sX-LDA predicts that In₂Ga₂P₃Sb (space group Cmm2) has a computed energy band gap of 0.40 eV.